Simulation summary

2H-WSe2, complex of a substitutional Cl impurity at the Se site and H at an interstitial site, 2H polytype, at the measured lattice, charge 0, Cs symmetry, atom: the defect's Cl, with 1 H, 2 W and 2 Se as neighbours by r²SCAN => largest eigenvalue of the on-site force-constant matrix (all other atoms held fixed) 9.37 eV/Å², self-force constant along the middle principal axis with the rest of the lattice frozen 7.44 eV/Å², self-force constant along the softest principal axis with the rest of the lattice frozen 7.17 eV/Å²